compound	space group	functional	result
CsCdIBr<sub>2</sub>	No. 123	r2SCAN	crystal density 4.770 g/cm3; average nearest-neighbor distance 3.061 angstrom; lattice parameter a 5.591 angstrom; c-axis lattice parameter 5.924 angstrom; mean bond length between the Cd site and its 6 nearest neighbours 2.851 angstrom
Pd<sub>12</sub>Sn<sub>3</sub>Sb	No. 25	r2SCAN	crystal density 11.31 g/cm3; average nearest-neighbor distance 2.786 angstrom; lattice parameter a 5.756 angstrom; unit-cell edge length b 9.272 angstrom; c-axis lattice parameter 4.828 angstrom; mean bond length between the Pd site and its 12 nearest neighbours 2.838 angstrom